Computed values

crystal & case & method & remark & peak cross-section of the O K-edge absorption (the only peak) [Mb] \\
\hline
low-density amorphous InGaZnO4 (5.24 g/cm³) & O atom (neighbours Ga at 1.89 Å (which has 4 O), Ga at 1.96 Å (4 O), Ga at 2.01 Å (4 O); 1.77 Å from the defect) at an O vacancy (charge +2; the missing O was bonded to 2 Ga and 1 Zn; nearest metals Ga at 1.8 Å, Ga at 2.0 Å, Zn at 2.3 Å, Zn at 3.0 Å and Zn at 3.7 Å), convolved with a 1 eV broadening function, energies calibrated on the observed peak of ZnO & LAK with a full core hole on r2SCAN geometries & not checked against measurements; a learned potential made the glass; includes a lasting rearrangement of the glass & 1.43 \\